First-principles data

DD-PBE0 on HSE06 geometries run on diamond cubic Si [Fd-3m, cubic], substitutional Al adjacent to substitutional Au, charge -1, spin 1/2, about Cs symmetry, nucleus: Au with 3 Si at 2.36 to 2.40 Å and 1 Al at 2.53 Å, part of the defect, 2.4 Å from the atom with the most spin finished: atomic spin population (Voronoi partitioning) = 0.160 electrons
HSE06 (relaxed in HSE06) + transition-state theory with r2SCAN prefactors run on an O vacancy in amorphous In-Ga-Zn oxide (In:Ga:Zn = 10:1:1), mean over samples (remark: a learned potential made the glass; not checked against measurements) finished: log₁₀(D / cm² s⁻¹) in charge state +2 at 100 °C = -19.1, log₁₀(D / cm² s⁻¹) in charge state +2 at 200 °C = -15.4, log₁₀(D / cm² s⁻¹) in charge state +2 at 300 °C = -13.1, log₁₀(D / cm² s⁻¹) in charge state +2 at 400 °C = -11.4
optB88-vdW//rev-vdW-DF2 run on the reaction SiI3CH3* → CH3* + SiI3* on Si-terminated PtSi(011) (axes b < a < c) (remark: not checked against measurements; a pose with a barely broken bond is lower) finished: reaction energy E_rxn, non-interacting separate adsorbates = -1.36 eV
rev-vdW-DF2 with HSE06 band edges run on c-BP, N at the P position, μi = μi(pure element) for every species (remark: not checked against measurements) finished: defect formation energy at mid-gap = 1.04 eV, q minimizing the formation energy E_f(q) at EF = Eg/2 above the VBM = 0.00 e
rev-vdW-DF2 run on Mo(110) with adsorbed MoO(C2H5)Cl2 finished: shortest molybdenum-molybdenum bond from adsorbate to surface = 2.45 Å, nearest surface Mo distance from adsorbate C = 2.69 Å, nearest surface Mo distance from adsorbate Cl = 2.60 Å, nearest surface Mo distance from adsorbate O = 2.09 Å, longest Mo-C bond length in the adsorbate = 2.58 Å, internal C-C bond length of the adsorbate = 1.53 Å
PBEsol ΔSCF on r2SCAN+rVV10 geometries run on non-crystalline SiO2 carrying 4.1 OH per nm² of surface, O atom (in a molecule with no bond to the surface; bonded to C; accepting 2 H bonds from O) of intact adsorbed acetone, adsorbate coverage of 0.69 per nm² (remark: its lab check passed, but had no case like this; one small patch, and a learned potential made the glass; the surface is metastable, as it has a lower form; at best metastable, as a reacted form is lower) finished: O 1s core ionization energy (relative to the vacuum level of the surface with no adsorbate, calibrated using one experimental peak) = 538.60 eV, ΔEB(O 1s) relative to the substrate line = 0.44 eV
BEEF-vdW on rescaled rev-vdW-DF2 geometries run on Mo in place of one Ti atom 2.2 Å below the TiN(100) surface (remark: the same calculation in rev-vdW-DF2 missed its lab check on pure metals) finished: formation energy of substitutional Mo on the Ti site (referenced to the elemental solids) = 2.84 eV, segregation energy ΔE_seg referenced to a like site 4.2 Å beneath the surface (negative values favour this site) = -0.28 eV
PBEsol on HSE06 geometries run on (100)-oriented orthorhombic HfO2 on amorphous Al2O3, mean line of the regular O atoms inside the orthorhombic HfO2 in a stack (remark: one small model of the interface) finished: atom-to-atom standard deviation σ of the O 1s chemical shift (initial state) = 0.19 eV
rev-vdW-DF2 run on elementary step Al(N(CH3)2)2* + TiBr4* → Al(N(CH3)2)2Br* + TiBr3* over Al3Ti(110) with Al termination (remark: this method missed its lab check; the program warned about an electronic state) finished: Ea relative to separately adsorbed reactants = 0.41 eV
r2SCAN-D4/SMD//B3LYP-D4 run on reaction of NH3 with SiCl(SiH3)3 in water to give HCl and Si(NH2)(SiH3)3, pure water as a continuum only, non-dissociated solutes at 1 mol/L (remark: checked against only a few measurements) finished: Gibbs free energy of reaction at 25 °C = 57.2 kJ/mol
r2SCAN on r2SCAN+rVV10 geometries run on pristine Rh(111), surface Rh atom (bonded to H and 9 Rh; level with the adsorbate-free surface's top heavy atom; one of 4 alike) beside reacted Si2H6 (split into H2Si2 (on Rh) and 4 × H (on Rh)), adsorbate coverage of 1.01 per nm² (remark: other products may be lower) finished: net Bader charge of the rhodium atom in the ground state = 0.01 e, final-state Bader charge of Rh, including the core-hole charge = -0.12 e, difference between the highest and lowest initial-state Rh 3d5/2 shifts of like atoms = 0.07 eV
r²SCAN run on bulk Ge (Fd-3m) containing Bi_Ge defects at a site fraction of 0.463% (2.0×10²⁰ cm⁻³), neutral dopants in a periodic supercell, undoped r2SCAN lattice parameters, without SOC, CBM taken at L (remark: not checked against measurements) finished: position of the Γ conduction-band minimum relative to Ec before doping = -0.062 eV, shift of the Γ-point conduction band valley relative to EC after doping = 0.006 eV, Δ-valley energy at 0.81 Γ–X relative to the CBM (undoped) = 0.346 eV, doping-induced shift of the conduction band valley at 0.81 of the way from Γ to X relative to the band edge = -0.006 eV
CCSD(T)//ωB97X-D3(BJ) run on gaseous GeI3, name: triiodogermyl radical (remark: not checked against measurements; probably a little low, as the bonds to iodine come out too short) finished: vertical electron affinity = 2.98 eV, first VDE of the corresponding monoanion = 4.04 eV
DLPNO-CCSD(T)/CBS//B3LYP-D4 plus ωB97M-V/SMD solvation run on reaction of SiF2(CH2SiH3)2 with H2O in water to give SiH3(CH3) and SiF2(OH)(CH2SiH3), pure water as a continuum only, non-dissociated solutes at 1 mol/L (remark: checked against only a few measurements) finished: Gibbs free energy of reaction at 25 °C = -93.6 kJ/mol
detailed balance with unit sticking on RPBE//rev-vdW-DF2 run on SiH3OH adsorbed on Si-terminated Mo5Si3(110) (remark: the same calculation in rev-vdW-DF2 missed its lab check on binding energies) finished: log10 k_des (s⁻¹) at 200 °C = 10.1, log10 k_des (s⁻¹) at 300 °C = 11.3, log10 k_des (s⁻¹) at 400 °C = 12.1
r²SCAN run on InAs (F-43m) with S on 3.7% of the As sites (6.6×10²⁰ cm⁻³), periodic array of neutral dopants, at the undoped r2SCAN+rVV10 lattice, no spin-orbit coupling (remark: not checked against measurements) finished: EF − EC (rigid-band approximation, undoped host at the same electron concentration) = 1.344 eV, DOS at the Fermi level in the rigid-band approximation (undoped host, same electron density) = 3.5e+21 per eV per cm³